formula	symmetry	system	theory	remark	result
ethylenediamine-mediated hydrolysis of the organosilicate low-k model compound Si(OSiH₃)₂(CH₃)–OSiH₃ at its Si–O bond in aqueous medium	-	associative attack at 1 molar etchant, with 3 more water molecules included explicitly	LC-ωPBE-D3(BJ)/SMD//B3LYP-D4	this method missed its lab check	Δ‡G at 25 °C (greatest increase from the reactants or any preceding local minimum) 62.6 kJ/mol; log10 k (Eyring, per bond, k in s⁻¹, 25 °C, 1 M etchant) 1.8
fluorinated anatase TiO2(001), with 4.7 terminal F per nm²	-	etch step HF(g) → F (on 1 Ti) + H (on 1 O) (HF splitting its H-F bond, starting over Ti and O), 1.28 nm² supercell	HSE06-D3(BJ)//r2SCAN+rVV10	not checked against measurements	reaction barrier with respect to the adsorbed reactant 0.16 eV; relative energy of the transition state, with the separated reactants as zero -0.11 eV; transition-state energy relative to the final state, ETS − EFS 0.59 eV; overall activation energy, taken as the largest climb from any state to a later one 0.16 eV
a free-standing (111) film of 2 cation layers cut from cubic (Fm-3m) HfO2	-	bare	LDA on r2SCAN+rVV10 geometries	not checked against measurements	γ_surf (mean of both faces) 1.26 J m⁻²; energy above the bulk monoclinic (P21/c) polymorph 1030.7 meV per cation; bulk energy difference ΔE, parent phase minus monoclinic (P21/c) phase 166.0 meV per cation; unsigned vacuum potential jump ΔV_vac between opposite faces 0.00 eV
a free-standing (110) film of 5 cation layers cut from α-PbO2-type (Pbcn) SnO2	-	indexed on a 4.7 × 5.7 × 5.2 Å cell, bare	r2SCAN+rVV10	not checked against measurements	cation layer 1 effective coordination number (layers numbered from the surface, mean of top and bottom) 5.4; cation layer 2 effective coordination number (layers numbered from the surface, mean of top and bottom) 5.9; cation layer 3 effective coordination number (layers numbered from the surface, mean of top and bottom) 6.0
2H-MoS2 (P63/mmc) with Ta on 12.5% of the Mo sites (2.3×10²¹ cm⁻³)	-	bulk layered crystal, periodic array of neutral dopants, at the undoped r2SCAN+rVV10 lattice, no spin-orbit coupling	HSE06 on r2SCAN+rVV10 geometries	not checked against measurements	change in energy on doping of the lowest level arising from the conduction band edge splitting 0.073 eV; lowest-sublevel spectral weight of the split conduction band minimum (CBM) 70 %; shift of the second-lowest split CBM level upon doping 0.190 eV; spectral weight (split conduction band edge, 2nd-lowest level) 20 %
Y₆Pt₁₃Al₄	Im-3m	geometry optimized at the r²SCAN level	PBEsol + Boltzmann transport with a constant mean free path	not checked against measurements	transverse orbital magnetoresistance Δρ/ρ at Bλ = 100 T nm (averaged over three axes) 3.0 %; transverse orbital magnetoresistance Δρ/ρ at Bλ = 1000 T nm (averaged over three axes) 58 %; orbital Δρ∥/ρ0 averaged over three axes at Bℓ = 100 T·nm 1.7 %; orbital Δρ∥/ρ0 averaged over three axes at Bℓ = 1000 T·nm 31 %
clean TiN (100) facet	-	WCl5 adsorbed on a full inhibitor layer of bis(dimethylamino)dimethylsilane (bound by SiMe2(NMe2)2 → SiC4H12N* + C2H6N*; 1.1 per nm²), less one molecule per cell,, surface cell area 1.78 nm²	transition-state theory on r2SCAN+rVV10	not checked against measurements; its electronic state is in doubt; with estimated vibrations	Arrhenius desorption activation energy of the intact molecule at 400 °C 6.00 eV; lg(A/s⁻¹) for desorption of the undissociated molecule, T = 400 °C 19.6; log10 of the first-order rate constant for molecular desorption in s⁻¹ at 250 °C -38.3; log10 of the first-order rate constant for molecular desorption in s⁻¹ at 400 °C -25.4; log10 of the first-order rate constant for molecular desorption in s⁻¹ at 550 °C -17.2
model 2 of the SiO₂/Si(001) interface	-	O atom (bonded to 2 Si at 1.61 to 1.64 Å with an angle of 148°; 2.6 Å from the defect's centre; 0.4 Å into the amorphous SiO2 from the interface) at interstitial H (charge +1; 0.2 Å into the Si from the interface) in a stack	HSE06 ΔSCF	atoms' shifts narrowly missed their lab check; one small model of the interface; includes a wider rearrangement of the stack; atoms move off their sites	O 1s core-level shift relative to the same atom in the defect-free structure 1.05 eV
reaction Cu(cod)* + O* → Cu* + cyclo[CH(O)CH2CH2CHCHCH2CH2CH]* on Cu(111)	-	cod: 1,5-cyclooctadiene	RPBE//rev-vdW-DF2	this method puts whole depositions too far uphill	reaction energy with each species adsorbed separately 0.95 eV
HCO adsorbed on Mo(110) with an O precoverage of 6.2 nm⁻²	-	supercell area of 1.12 nm²	r2SCAN+rVV10//rev-vdW-DF2	the same calculation in rev-vdW-DF2 missed its lab check on clean surfaces	energy of formation from CH₄(g), H₂O(g) and H₂(g) 0.72 eV; change in adsorption energy relative to the clean surface (positive = weaker binding) 0.47 eV
Li₂AuTl	F-43m	geometry optimized at the r²SCAN level	r2SCAN + spin-orbit coupling	the lattice has imaginary phonons at 295 K in one or more functionals	G/A (ballistic) across (001) 0.691 ×10¹⁵ S/m²; G/A (ballistic) across (110) 0.683 ×10¹⁵ S/m²; G/A (ballistic) across (111) 0.699 ×10¹⁵ S/m²
single In dopant replacing a host atom 2.1 Å under the Ru(0001) surface	-	-	BEEF-vdW on rescaled rev-vdW-DF2 geometries	the same calculation in rev-vdW-DF2 missed its lab check on pure metals	ΔE_sub (In from InH₃(g) − 3/2 H₂(g), Ru to Ru(s)) -0.93 eV; energy change on moving the impurity to this site from an equivalent site 4.2 Å below the surface 0.05 eV